copper(I) phosphide [P-3m1], r2SCAN structure by r²SCAN + Boltzmann transport with a constant mean free path (remark: this method missed its lab check; the lattice has imaginary phonons at 295 K in one or more functionals) → apparent charge-carrier density from the modulus of the mean Hall constant at 295 K 3.86 ×10²² cm⁻³, μ$_H$/λ at 295 K (mean free path λ in nm) 1.18 cm²/(V s)
NbPdSi [Pnma], r2SCAN structure, axes b < a < c by r²SCAN + spin-orbit coupling + Boltzmann transport with a constant mean free path (remark: the same calculation in r2SCAN missed its lab check) → apparent charge-carrier density from the modulus of the mean Hall constant at 295 K 2.04 ×10²² cm⁻³, μ$_H$/λ at 295 K (mean free path λ in nm) 1.60 cm²/(V s)
Ni2 Sc1 Si2 [I4/mmm], r2SCAN structure by LAK + Boltzmann transport with a constant mean free path (remark: the same calculation in r2SCAN missed its lab check) → apparent charge-carrier density from the modulus of the mean Hall constant at 295 K 10.5 ×10²² cm⁻³, μ$_H$/λ at 295 K (mean free path λ in nm) 0.651 cm²/(V s)
Ca1 Ni2 P2 [I4/mmm], r2SCAN structure by HSE06 + Boltzmann transport with a constant mean free path (remark: the same calculation in r2SCAN missed its lab check) → apparent charge-carrier density from the modulus of the mean Hall constant at 295 K 18.5 ×10²² cm⁻³, μ$_H$/λ at 295 K (mean free path λ in nm) 0.270 cm²/(V s)
BaCu [P63/mmc], r2SCAN structure by LAK + Boltzmann transport with a constant mean free path (remark: the same calculation in r2SCAN missed its lab check; without dispersion, so weakly bound layers or chains may lie too far apart) → apparent charge-carrier density from the modulus of the mean Hall constant at 295 K 0.828 ×10²² cm⁻³, μ$_H$/λ at 295 K (mean free path λ in nm) 2.35 cm²/(V s)
YZn3 [Pnma], r2SCAN structure, axes b < a < c by PBEsol + Boltzmann transport with a constant mean free path (remark: the same calculation in r2SCAN missed its lab check) → apparent charge-carrier density from the modulus of the mean Hall constant at 295 K 1.89 ×10²² cm⁻³, μ$_H$/λ at 295 K (mean free path λ in nm) 1.89 cm²/(V s)
full-Heusler Ni$_2$TiSn, r2SCAN structure by r²SCAN + spin-orbit coupling + Boltzmann transport with a constant mean free path (remark: the same calculation in r2SCAN missed its lab check; the lattice has imaginary phonons at 295 K in one or more functionals) → apparent charge-carrier density from the modulus of the mean Hall constant at 295 K 2.07 ×10²² cm⁻³, μ$_H$/λ at 295 K (mean free path λ in nm) 2.33 cm²/(V s)
ThCr2Si2-type SrPd$_2$Sb$_2$, r2SCAN structure by r²SCAN + Boltzmann transport with a constant mean free path (remark: this method missed its lab check; the bands' parts of the mean Hall coefficient nearly cancel, so unequal scattering could change even its sign) → apparent charge-carrier density from the modulus of the mean Hall constant at 295 K 12.2 ×10²² cm⁻³, μ$_H$/λ at 295 K (mean free path λ in nm) 0.332 cm²/(V s)